DFT results

At the PBE level, Ba3SeTe2 (P-6m2) shows an E_f of -1.8 eV/atom.
According to LDA, ZnO (P6_3/mmc) (remark: doubtful: it includes the strain energy of another functional's geometry) has a ΔE relative to the WZ phase of 298.1 meV atom⁻¹.
According to PET-OMat-S (machine-learned potential), In2Ga2AlP5 (R3m) (biaxially strained by -2.4% in the (0001) plane) has an energy difference ΔE with respect to the unstrained lattice of 12.75 meV atom⁻¹ and a mean biaxial stress (tension positive) of -3.848 GPa.
At the PBEsol level, Pd3Sn (Pmmn) (biaxially strained by +0.8% in the (100) plane) shows a cell length a of 4.556 Å, a b-axis length of 5.759 Å, a length of lattice vector c of 4.820 Å, a density of 11.50 g/cm^3, a nearest-neighbor distance averaged over all atoms of 2.771 Å and a minimum first-shell distance around Sn of 2.771 Å.
At the r2SCAN level, MnAl (Pm-3m) (+1.5% shear strain between [110] and [001]) (remark: doubtful) shows an energy difference ΔE with respect to the unstrained lattice of 1.252 meV atom⁻¹ and a shearing stress of 1.831 GPa.
According to PBEsol+D3, KRbAu2 (Fm-3m) (biaxially strained by -1.6% in the (001) plane) (remark: without LO-TO splitting) has a maximum zone-center phonon frequency (no LO-TO splitting) of 129 cm⁻¹.
At the GFN1-xTB (tight binding) level, Al2PAs (Pm) shows an average volume per atom of 21 Å^3/atom.
At the PBEsol+D3(BJ) level, InGaAs2 (P3m1) (on the lattice of InGaSb2) shows a lowest q = 0 optical phonon frequency ν_opt (minus sign if imaginary) of 53.65 cm⁻¹.